crystal & space group & theory & result \\
\hline
monoclinic TlCaGeBr$_5$ & C2/c & r2SCAN+rVV10 & average QTAIM charge of Tl 0.71 e; average QTAIM charge of Ca 1.57 e; average QTAIM charge of Ge 1.00 e; average QTAIM charge of Br -0.66 e \\
tetragonal Ni$_{12}$ZnSi$_3$ & P4/mmm & r2SCAN & average QTAIM charge of Ni -0.14 e; average QTAIM charge of Zn 0.32 e; average QTAIM charge of Si 0.46 e \\
monoclinic KSr$_2$AcTe$_4$ & P2/m & r2SCAN+rVV10 & average QTAIM charge of K 0.78 e; average QTAIM charge of Sr 1.49 e; average QTAIM charge of Ac 1.93 e; average QTAIM charge of Te -1.42 e \\
orthorhombic La$_3$Cu$_2$Si$_3$ & Cmcm & r2SCAN & average QTAIM charge of La 1.43 e; average QTAIM charge of Cu -0.55 e; average QTAIM charge of Si -1.06 e \\
orthorhombic TiFe$_3$Co$_4$ & Pmmm & r2SCAN & average QTAIM charge of Ti 1.31 e; average QTAIM charge of Fe 0.23 e; average QTAIM charge of Co -0.50 e \\
ThSe & Pm-3m & r2SCAN & average QTAIM charge of Th 1.27 e; average QTAIM charge of Se -1.27 e \\
monoclinic YAgAl & C2/m & r2SCAN & average QTAIM charge of Y 1.65 e; average QTAIM charge of Ag -1.63 e; average QTAIM charge of Al -0.02 e \\
AlAsS3 & C2/m & r2SCAN+rVV10 & average QTAIM charge of Al 2.35 e; average QTAIM charge of As 0.81 e; average QTAIM charge of S -1.05 e \\
tetragonal GdBiV$_2$O$_8$ & I$\bar{4}$m2 & r2SCAN & average QTAIM charge of Gd 2.26 e; average QTAIM charge of Bi 2.16 e; average QTAIM charge of V 2.26 e; average QTAIM charge of O -1.12 e \\
triclinic manganese(II) hexafluoroarsenate & P$\bar{1}$ & r2SCAN+U+rVV10 & average QTAIM charge of Mn 1.72 e; average QTAIM charge of As 3.26 e; average QTAIM charge of F -0.69 e \\
rhombohedral BaPtZn$_2$ & R3m & r2SCAN & average QTAIM charge of Ba 1.22 e; average QTAIM charge of Pt -1.38 e; average QTAIM charge of Zn 0.08 e \\
hexagonal Nb$_4$AuB$_2$S & P$\bar{6}$m2 & r2SCAN & average QTAIM charge of Nb 1.38 e; average QTAIM charge of Au -1.03 e; average QTAIM charge of B -1.63 e; average QTAIM charge of S -1.24 e \\